First-principles data

amorphous SiO2 with 4.1 F per nm², ligand transfer F* + HBr → Br* + HF, which hands Br to a top Si atom (originally bonded to 3 O and 1 F), 1.45 nm² cell
functional: r²SCAN+rVV10
remark: one patch of a glass that a learned potential made; the surface is metastable, as it has a lower form
Bader charge of the reacting Si atom at the transition state: 3.27 e
Bader charge of the reacting F atom at the transition state: -0.78 e
Bader charge of the reacting H atom at the transition state: 0.61 e
Bader charge of the reacting Br atom at the transition state: -0.57 e

hexagonal germanium dioxide, N_O center, N↑ − N↓ equivalent to 1 μB at q = +2 and 2 μB at q = +1, higher-lying local minimum at q = +1
functional: DD-r²SCAN
remark: it has rearranged away from the named sites; the same atoms are lower as another defect; such values missed their lab check
emission width at 0 K (electron capture at charge +2): 0.50 eV
emission width at 0 K (hole capture at charge +1): 0.46 eV

amorphous indium zinc oxide with an atomic In:Zn ratio of 1:3, O atom (neighbours Zn at 1.91 Å (which has 4 O), Zn at 1.93 Å (4 O), Zn at 1.96 Å (3 O), Zn at 2.01 Å (4 O); 5.97 Å from the defect) at an O vacancy holding one H (charge 0; as H on metal; the missing O was bonded to 4 Zn; nearest metals Zn at 1.9 Å, Zn at 2.1 Å, Zn at 2.1 Å, Zn at 2.7 Å and Zn at 3.3 Å)
functional: r2SCAN
remark: a learned potential made the glass; the structure isn't a minimum in HSE06; it may ionize in a larger cell; this form is never the stable one in HSE06
net s spin on the atom (in its PAW sphere): 0.003 electrons
net p spin on the atom (in its PAW sphere): 0.030 electrons

gaseous quintet CoH2(NH2)(PF3)3
functional: ωB97X-D3(BJ)
remark: a species has a lower, rearranged form; a species is a high-lying quintet, not what would really form
dipole moment: 2.97 D

near-interface Si dangling-bond defect backed by one Si and two O in SiO₂ on Si(001) (model 2), 0.9 Å into the amorphous SiO2 from interface 1, total charge +1, reaction: Si-H → bare Si + H on a nearby anion
functional: r2SCAN
remark: one path at one site in one model; the same calculation in HSE06 missed its lab check
reverse barrier: 0.08 eV

amorphous indium gallium oxide with an atomic In:Ga ratio of 3:1, In atom (bonded to 5 O; 3.80 Å from the defect) at an O vacancy holding one H (charge +1; as H on metal; the missing O was bonded to 4 In; nearest metals In at 2.2 Å, In at 2.3 Å, In at 2.3 Å, In at 2.4 Å and In at 3.6 Å)
functional: HSE06 on r²SCAN geometries
remark: such values missed their lab check, which had only other elements; a learned potential made the glass
quadrupole coupling C_Q of ¹¹⁵In: -300 MHz

one S atom on suspended monolayer hexagonal BN with a tetravacancy of one N and its three bonded neighbours, as landed
functional: HSE06-D3(BJ) on r²SCAN+rVV10 geometries
remark: bonds of the sheet break open
net spin moment: 0.00 μB
size of the largest atomic moment that opposes the main one (in its PAW sphere): 0.56 μB
size of the largest atomic moment (in its PAW sphere): 0.57 μB
calculated gap between the filled and empty levels at Γ (in a periodic sheet of 68 atoms): 1.45 eV

amorphous gallium zinc oxide with an atomic Ga:Zn ratio of 5:1, O atom (bonded to 2 Ga and 1 Zn at 1.82 to 1.97 Å) (the lower in coupling of 2 such), defect-free, melt-quenched sample 4
functional: HSE06 on r²SCAN geometries
remark: such values missed their lab check; a learned potential made the glass
quadrupole coupling C_Q of ¹⁷O: 5.33 MHz

(100)-oriented anatase TiO₂/SnO₂ superlattice, 2 and 2 cation planes in turn, stress-free, space group Pmna, the ideal anatase cell's axes, single domain at 0 K and fixed strain
functional: r²SCAN+rVV10 with PBEsol's Born charges and ε∞
remark: this method missed its lab check
mean static permittivity: 29.9
static permittivity normal to the layers: 17.8
static permittivity along a: 17.8
static permittivity along b: 54.7
static permittivity along c: 17.2

hexagonal Ta₂AlC in P6₃/mmc, #194, vacancy-mediated Nb diffusion, occupying the Al lattice site, associated with a missing Al atom
functional: PBEsol on r²SCAN geometries
remark: the same calculation in r2SCAN missed its lab check; diffusion in real samples may be far faster
activation energy of diffusion with equilibrium vacancies (against bulk Al): 4.29 eV

amorphous In-Ga-Zn oxide (In:Ga:Zn = 4:1:1), In atom (bonded to 4 O; to 6 O without the defect; 2.62 Å from the defect) at an O vacancy holding one H (charge +1; as H on metal; the missing O was bonded to 4 In; nearest metals In at 2.1 Å, In at 2.3 Å, In at 2.5 Å, In at 2.6 Å and Ga at 3.3 Å)
functional: r2SCAN
remark: not checked against measurements; a learned potential made the glass; without the cell's charged background, about 0.2 eV higher per unit of positive charge; with the core hole its sign may differ
initial-state In 1s binding-energy shift (relative to its element's mean in the defect-free film): 0.16 eV
initial-state In 1s binding-energy shift (relative to the same atom without the defect): 0.39 eV

HZO in Pc, #7, nearest-neighbor Y_Zr–N_O pair, polar orthorhombic phase, Hf and Zr in alternate (001) planes, charge +3, spin 1/2, on the O site with 1 Hf and 2 Zr at a mean 2.11 Å, about C1 symmetry, nucleus: Y with 7 O at 2.09 to 2.77 Å and 1 N at 2.35 Å, part of the defect, 2.35 Å from the atom with the most spin
functional: HSE06
remark: the isotropic part lacks core polarization
isotropic ⁸⁹Y hyperfine coupling a: -3.61 MHz
axial ⁸⁹Y hyperfine coupling b (A∥ = a + 2b): -2.98 MHz

Ru in P63/mmc, cleavage through a sheet of Al on Ru sites in the (0001) plane, 15.79 Al per nm² or 1 per primitive cell of the plane, neutral cell, cut between atomic planes 2.13 Å apart
functional: r2SCAN
rigid separation energy (at a rigid opening of 2.2 Å): 4.825 J/m²
rigid separation energy (rigidly separated, far apart): 5.157 J/m²

amorphous In₂O₃ (a-In₂O₃), O atom (bonded to 4 In at 2.09 to 2.39 Å), defect-free, melt-quenched sample 5
functional: HSE06 on r²SCAN geometries
remark: such values missed their lab check; a learned potential made the glass
quadrupole coupling C_Q of ¹⁷O: 3.94 MHz

monoclinic hafnium oxide, nearest-neighbor Sc_Hf–Sc_Hf pair, defect charge -1, electron spin 1/2, point symmetry ~C1
functional: r²SCAN on HSE06 geometries
remark: this charge is never the stable one
net spin on all the Hf atoms: -0.02 electrons
net spin on all the O atoms: 1.04 electrons
net spin on all the Sc atoms: -0.02 electrons

elementary step CH₂C(CH)CH₂* → CH₂CCH* + CH₂* on HfN(100) with mixed Hf/N termination
functional: harmonic transition-state theory on optB88-vdW//rev-vdW-DF2
remark: the same calculation in rev-vdW-DF2 missed its lab check on barriers
log10 of the forward rate constant in s⁻¹ (200 °C): -3.7
log10 of the forward rate constant in s⁻¹ (300 °C): -0.7
log10 of the forward rate constant in s⁻¹ (400 °C): 1.4
log10 of the backward rate constant in s⁻¹ (300 °C, per site at unit coverages): 3.9